r2SCAN+rVV10 run on Si-doped orthorhombic Pbcn HfO2 with 6.25% of cation sites doped, fully relaxed, single Hf30Si2O64 SQS (remark: not checked against measurements) finished: energy relative to the polar Pca21 phase = 24.0 meV per formula unit
HSE06 on r2SCAN+rVV10 geometries run on antipolar o-ZrO2 (Pbca) containing 6.25% Gd and 6.25% Ga on a cation basis plus compensating V_O on 3.12% of the O sublattice, fully relaxed, single Zr28Gd2Ga2O62 SQS (remark: not checked against measurements) finished: energy relative to the polar Pca21 phase = 8.8 meV per formula unit
HSE06 on r2SCAN+rVV10 geometries run on Al,Ce-codoped m-HfO2 (P21/c), 6.25% Al and 3.12% Ce per cation site, compensating V_O on 1.56% of O sites, fully relaxed, single Hf29Al2CeO63 SQS (remark: not checked against measurements) finished: energy relative to the polar Pca21 phase = -59.3 meV per formula unit
HSE06 on r2SCAN+rVV10 geometries run on antipolar orthorhombic (Pbca) ZrO2 with Si on 6.25% of the cation sites and uncompensated vacancies on 1.56% of the O sites, stress-free, one quasi-random Zr30Si2O63 cell (remark: not checked against measurements) finished: energy relative to the polar Pca21 phase = 23.8 meV per formula unit